With DFT (r2SCAN), we obtain for IrRu₈ [I4/mmm] a density of states within about 0.2 eV of the Fermi level of 0.999 states/eV per atom, a shear modulus (Hill average) of 216.0 GPa, a Young's modulus (Hill average) of 534.5 GPa, an elastic constant C11 of 665.9 GPa, an elastic constant C12 of 113.3 GPa and an elastic constant C13 of 238.7 GPa.
Calculations on Ta₅C₃P₂ [R3̄m] with HSE12s yield a density of states within about 0.2 eV of the Fermi level of 0.211 states/eV per atom.
Calculations on Pt₅Cu [Cmmm] with DFT (r2SCAN) yield a density of states within about 0.2 eV of the Fermi level of 0.939 states/eV per atom.
With DFT (PBEsol), we obtain for ZrTi₂C₃ [Immm] (sheared by +3.6% between the [100] and [001] axes) a density of states within about 0.2 eV of the Fermi level of 0.153 states/eV per atom, an energy relative to the unstrained cell of 8.924 meV/atom and a shear stress of 7.295 GPa.
With hybrid DFT (HSE06), we obtain for Rh₂NiPtAl₄ [Amm2] (at a pressure of 10 GPa) (remark: doubtful: the average over energy may be far from the value at the Fermi level itself, and can even change the other way) a density of states within about 0.2 eV of the Fermi level of 0.262 states/eV per atom.
With MS-B86bl, we obtain for CoPd₂ [Immm] a density of states within about 0.2 eV of the Fermi level of 0.569 states/eV per atom, a mean Fermi velocity of 5.166 10⁵ m/s, a spin polarisation near the Fermi level of -47.98 % and a largest spin moment on one atom of 2.166 μB.
With DFT (PBEsol), we obtain for CaTaN2 [I41/amd] a density of states within about 0.2 eV of the Fermi level of 0.300 states/eV per atom, a shear modulus (Hill average) of 127.0 GPa, a Young's modulus (Hill average) of 317.3 GPa, an elastic constant C11 of 439.3 GPa, an elastic constant C12 of 108.0 GPa and an elastic constant C13 of 80.77 GPa.
With DFT (PBEsol), we obtain for Ta3Ni4 [I4/mmm] (-1% uniaxial strain along [100]) a density of states within about 0.2 eV of the Fermi level of 0.515 states/eV per atom, an energy relative to the unstrained cell of 0.682 meV/atom and a uniaxial stress, positive in tension of -1.508 GPa.
Calculations on fcc Au (+0.75% equibiaxial strain in (111)) with DFT (PBEsol) yield a density of states within about 0.2 eV of the Fermi level of 0.286 states/eV per atom, a mean Fermi velocity of 13.37 10⁵ m/s and a mean in-plane stress, positive in tension of 0.877 GPa.
With LAK, we obtain for Cr₂Rh₂C [R3̄m] a density of states within about 0.2 eV of the Fermi level of 0.839 states/eV per atom.
Calculations on Zr₆MnSn₂ [P6̄2m] (at a pressure of 8 GPa) with DFT (PBEsol) yield a density of states within about 0.2 eV of the Fermi level of 1.032 states/eV per atom.
Calculations on BaMn₂Al₂ [I4/mmm] with optB86b-vdW yield a density of states within about 0.2 eV of the Fermi level of 1.361 states/eV per atom and a largest spin moment on one atom of 3.213 μB.
With BLYP, we obtain for MnCo2Sn [Fm-3m] (+1% biaxial strain in the (111) plane) a density of states within about 0.2 eV of the Fermi level of 0.314 states/eV per atom, a mean Fermi velocity of 5.581 10⁵ m/s, a spin polarisation near the Fermi level of 83.42 % and a largest spin moment on one atom of 3.123 μB. Measurements on unstrained MnCo2Sn (L2_1, Fm-3m) find an ordered moment of 3.6 μB (for Mn).
Calculations on TiRh [P4/mmm] (+3% uniaxial strain along [001], other dimensions held) with TM (remark: doubtful: the average over energy may be far from the value at the Fermi level itself, and can even change the other way) yield a density of states within about 0.2 eV of the Fermi level of 1.215 states/eV per atom.
Calculations on YRh3B [Pm-3m] (on the lattice of ScRh3B) with DFT (PBEsol) yield a density of states within about 0.2 eV of the Fermi level of 0.634 states/eV per atom.
With DFT (LDA), we obtain for SrNiCuAu [Pm] (-0.5% biaxial strain in the (100) plane) a density of states within about 0.2 eV of the Fermi level of 0.445 states/eV per atom, an energy relative to the unstrained cell of 0.388 meV/atom and a mean in-plane stress, positive in tension of -0.663 GPa.
With hybrid DFT (HSE06), we obtain for LaPtAl [C2/m] (on the lattice of LaNiAl) a density of states within about 0.2 eV of the Fermi level of 0.365 states/eV per atom.
Calculations on SnTe₂ [P6₃mc] (+1.5% uniaxial strain parallel to [0001]) with rev-vdW-DF2 yield a density of states within about 0.2 eV of the Fermi level of 0.587 states/eV per atom, an energy relative to the unstrained cell of 0.754 meV/atom and a uniaxial stress, positive in tension of 0.511 GPa.
With HISS+SOC, we obtain for Hf₂Zr₂C₃O [R3̄m] (at a pressure of 15 GPa) a density of states within about 0.2 eV of the Fermi level of 0.211 states/eV per atom.
With BEEF-vdW, we obtain for V₃BC₃ [Imm2] a density of states within about 0.2 eV of the Fermi level of 0.708 states/eV per atom.
With hybrid DFT (HSE06), we obtain for Fe₂Co₃Ni₄ [C2/m] a density of states within about 0.2 eV of the Fermi level of 0.279 states/eV per atom, a spin polarisation near the Fermi level of -25.92 % and a largest spin moment on one atom of 3.276 μB.
Calculations on Fe3B2 [P4/mbm] (at 6 GPa) with DFT (PBEsol) yield a density of states within about 0.2 eV of the Fermi level of 0.824 states/eV per atom, a spin polarisation near the Fermi level of -26.37 % and a largest spin moment on one atom of 1.745 μB.
With BLYP, we obtain for HfGe [Immm] a density of states within about 0.2 eV of the Fermi level of 0.872 states/eV per atom and a mean Fermi velocity of 3.585 10⁵ m/s.
Calculations on Au7Al [P-1] with WC yield a density of states within about 0.2 eV of the Fermi level of 0.279 states/eV per atom.
Calculations on Lu3S4 [C2/m] with MGGAC yield a density of states within about 0.2 eV of the Fermi level of 0.231 states/eV per atom.
With DFT (r2SCAN), we obtain for Ge₂Si₅C [P3m1] a density of states within about 0.2 eV of the Fermi level of 0.087 states/eV per atom.
With TPSS, we obtain for alpha-Sr₂CrO₄ a density of states within about 0.2 eV of the Fermi level of 0.405 states/eV per atom, a spin polarisation near the Fermi level of 99.68 % and a largest spin moment on one atom of 1.850 μB.
Calculations on ThCr2Si2-type BaPd2As2 [I4/mmm] (at 3 GPa) with hybrid DFT (HSE06) yield a density of states within about 0.2 eV of the Fermi level of 0.345 states/eV per atom.
Calculations on Pd5SnTe2 [I4/mmm] with HSE06+D3(BJ) yield a density of states within about 0.2 eV of the Fermi level of 0.298 states/eV per atom.
With r²SCAN+rVV10, we obtain for SrIr2Si2 [I4/mmm] (+3% uniaxial strain along [100]) a density of states within about 0.2 eV of the Fermi level of 0.246 states/eV per atom.
Calculations on Ca2MgNi4Al3 [P-4m2] with hybrid DFT (HSE06) (remark: doubtful: the run may have ended in a false, metastable or unconverged electronic or spin state) yield a density of states within about 0.2 eV of the Fermi level of 0.379 states/eV per atom.
Calculations on YIrAl [P6̄2m] with N12 yield a density of states within about 0.2 eV of the Fermi level of 0.665 states/eV per atom.